Calculations on a thin (11-20)-oriented layer of Al1 Ge1 Sr1 (~11 Å thick, indexed on the ordered crystal's axes, outermost Al replaced by Zn) with r²SCAN yield a work function of 3.24 eV.
Calculations on orthorhombic As1 In3 P1 Sb1 (Cmc2_1) with revPBE yield a density of states within about 0.4 eV of the Fermi level of 0.410 states/eV per atom.
Calculations on tetragonal ordered Ga0.5Al0.5Sb (P-4m2) with LDA yield a lattice constant a of 4.310 Å and a lattice constant c of 6.096 Å.
With revPBE, we obtain for a beta-cobalt(111) slab (t_film = 8.0 Å) a density of states within about 0.2 eV of the Fermi level of 0.740 states/eV per atom, a spin polarisation near the Fermi level of -61.44 % and a largest spin moment on one atom of 1.692 μB.
Calculations on monoclinic Fe1 P1 Sb1 Sc3 Y3 (Pm) with PET-OMat-S (machine-learned potential) yield an energy of formation of -0.64 eV/atom.
Calculations on a 2D form of trigonal platinum(IV) sulfide (P-3m1) (layer count 3) with SevenNet-0+D3(BJ) (machine-learned potential) yield a cleavage energy of 0.62 J/m2.
Calculations on a thin (010)-oriented layer of iron tetraboride (approx. thickness 8 Å, P instead of the outermost B) with PBEsol yield a density of states within about 0.2 eV of the Fermi level of 0.386 states/eV per atom, a spin polarisation near the Fermi level of -19.61 % and a largest spin moment on one atom of 0.862 μB.
Calculations on 3R-NbS2 (R3m) with LDA yield a density of states within about 0.2 eV of the Fermi level of 0.857 states/eV per atom and a mean Fermi velocity of 2.556 10⁵ m/s.
Calculations on a neutral vacancy on the boron sublattice (V(B)) in cubic europium hexaboride (Pm-3m) (periodic cell with 28 atoms) with PBEsol (remark: doubtful) yield a density of states within about 0.4 eV of the Fermi level of 0.486 states/eV per atom and a spin polarisation near the Fermi level of 71.63 %.
With PBEsol, we obtain for a neutral vacancy on the aluminum sublattice (V(Al)) in orthorhombic LAO (Imma) (40-atom cell, chemical potentials of the pure elements) a defect formation energy of 12.29 eV.
Calculations on a neutral vacancy on the selenium sublattice (V(Se)) in a sheet of Hf3 S4 Se2 (periodic cell with 27 atoms) with HSE06 (remark: doubtful) yield an ionization energy of 4.70 eV.
With LDA, we obtain for a thin (0001)-oriented layer of Au2 Ga2 In1 (~13 Å thick, indexed on the ordered crystal's axes, outermost Ga replaced by Sn) a work function of 4.37 eV.
Calculations on a tetragonal calcium acetylide(110) slab (t_film = 13.5 Å) with SevenNet-l3i5 (machine-learned potential) yield a surface energy of 0.33 J/m2.
With MS2, we obtain for a tetragonal Bi3 Rb5 Sr2(100) slab (I4/mmm) (t_film = 8.8 Å) (remark: doubtful: it includes the strain energy of another functional's geometry) a surface energy of 0.32 J/m2.
Calculations on a vanadium substitutional on tungsten in tetragonal tungsten disilicide ((001)-oriented, in-plane biaxial strain of +2%, 1 of 9 sites doped) with PBE yield a density of states within about 0.4 eV of the Fermi level of 0.185 states/eV per atom.
Calculations on monoclinic Ge3 N8 Si1 Sn2 (C2) with MACE-MPA-0 (machine-learned potential) yield a bulk modulus of 174 GPa.
With PBEsol, we obtain for PdAl2 (Fm-3m) an energy of formation of -0.61 eV/atom.
With r²SCAN, we obtain for an indium substitutional on silicon (In(Si)) (site 2 of 2) in monoclinic C1 O8 Si3 (C2) (1 in every 12 substituted) (remark: doubtful: it includes the strain energy of another functional's geometry) a substitution energy of 6.70 eV.
Calculations on a neutral vacancy on the tellurium sublattice (V(Te)) (site 3 of 3) in trigonal ordered MoSe0.5Te1.5 (P3m1) (periodic cell with 24 atoms) with AM05 yield a theoretical gap between filled and empty levels of 0.000 eV.
With PBE, we obtain for a vanadium substitutional on platinum (site 1 of 3) in a sheet of ordered PtS0.25Se1.75 (1 in every 8 substituted) a lattice constant a of 6.391 Å, a lattice constant b of 7.331 Å, a height between the outermost atoms of 2.943 Å, a mean distance from the doped site to its 6 nearest neighbours of 2.543 Å and a change in area per atom of -2.520 %.
Calculations on a neutral Ta vacancy in TaWS2Se2 (P-6m2) (24-atom cell) with LDA (remark: doubtful) yield a density of states within about 0.4 eV of the Fermi level of 0.233 states/eV per atom.
Calculations on a corundum-type indium(III) oxide(0001) slab (R-3c) (t_film = 4.9 Å) with r²SCAN yield a mean distance to the nearest neighbour of 2.031 Å, a distance between the film's outermost nuclei of 3.181 Å and a shortest distance between two atoms of 1.998 Å.
Calculations on a tetragonal C1 N2 Zr3(001) slab (I4/mmm) (t_film = 20.9 Å) with PBE yield a mean distance to the nearest neighbour of 2.282 Å, a distance between the film's outermost nuclei of 18.64 Å and a shortest distance between two atoms of 2.179 Å.
Calculations on a neutral vacancy on the sulfur sublattice (V(S)) (site 1 of 6) in trigonal Li1 S2 Sc1 (P3m1) (36-atom cell, chemical potentials of the pure elements) with PBEsol (remark: doubtful: it includes the strain energy of another functional's geometry) yield a defect formation energy of 3.02 eV.